Simulation summary

formula	case	theory	remark	result
bare amorphous InGaZnO4	surface Zn atom (bonded to 3 O, and to F of the adsorbate; 1.7 Å below the adsorbate-free surface's top heavy atom) beside intact adsorbed SiF4, coverage 0.86 per nm²	r2SCAN ΔSCF on r2SCAN+rVV10 geometries	its lab check passed, but had no case like this; one small patch, and a learned potential made the glass	core-level Zn 2p3/2 binding-energy shift (relative to the substrate's own line) 0.85 eV; initial-state part of the Zn 2p3/2 shift (relative to the substrate's own line) 0.52 eV; final-state (screening) part of the Zn 2p3/2 shift (relative to the substrate's own line) 0.33 eV
hydroxylated wz-ZnO(0001) (5.6 μ-OH nm⁻²)	surface Zn atom (bonded to 3 O, and to Cl of the adsorbate; 1.3 Å below the adsorbate-free surface's top heavy atom) beside intact adsorbed MoO2Cl2, 0.92 nm⁻² coverage	HSE06 ΔSCF on r2SCAN+rVV10 geometries	its lab check passed, but had no case like this; the slab has an unscreened polarization field; partly dissociated, with a bond stretched by over 18%; the slab's own field lowers the top's lines by roughly 0.2 eV against the substrate's; a bond of the surface opens	core-level Zn 2p3/2 binding-energy shift (relative to the substrate's own line) 0.42 eV